Calculated properties

LDA gives AlGaNAs in Pmm2 (Pmm2 order with 22% unlike pairs) (remark: doubtful: it includes the strain energy of another functional's geometry) an E_f of -0.45 eV per atom.
HSE06+D3 gives triclinic C₂₈H₂₆Ge₂ in P1̄ a mass per unit volume of 1.397 g/cm3, a mean nearest-neighbor separation of 1.180 angstrom, a lattice parameter a of 5.995 angstrom, a lattice constant b of 6.801 angstrom, a cell parameter along the c axis of 16.55 angstrom and an average distance from the Ge site to its 4 nearest neighbors of 1.933 angstrom.
PBEsol predicts that trigonal PbGeSi in P3̄m1 (-1.2% equibiaxial strain in (0001)) has a cell volume per atom of 25.8 A^3/atom.
RPA@r2SCAN predicts that hexagonal Nb₄Co₃ in P6/mmm has an E_f of -0.12 eV per atom.